DFT results

According to r2SCAN meta-GGA, the vanadium manganese tin silicide V2MnSn5Si (space group C2) has a V/N of 19.5 Å³/atom.
At the HSE06+D3(BJ) level, C18H10O2 (space group P21/c) shows a lowest zone-center optical phonon frequency (negative if imaginary) of 25.92 cm-1.
At the WC level, rock-salt HgTe (pressurized to 3 GPa) shows a density of states within about 0.2 eV of the Fermi energy of 0.525 states/eV per atom and a mean magnitude of the group velocity on the Fermi surface of 9.049 10⁵ m/s.
According to LAK, CsCl-type RhAl (+1.5% biaxial strain parallel to (001)) has a V/N of 13.9 Å³/atom.
According to HSE06 hybrid DFT, CuAu-type NiPt (sheared by +3% between the [001] and [100] axes) has a calculated band-gap energy of 0.00 eV. When unstrained Pt0.5Ni0.5 (alloy, disordered fcc, Fm-3m) is measured, the band gap is 0 eV (a metal, no gap).
At the DFT (PBEsol) level, Hf2CN4 (space group P-3m1) shows an electron effective mass m* of 1.08 m₀.
According to HSE06+D3(BJ), C28H24N2O4S4 (space group P-1) (pressurized to 3 GPa) has an electron effective mass m* of 1.43 m₀.
At the DFT (PBEsol) level, the lithium ruthenium lead oxide LiRuPb2O6 (space group I4/m) shows a density of states within about 0.2 eV of the Fermi energy of 0.344 states/eV per atom.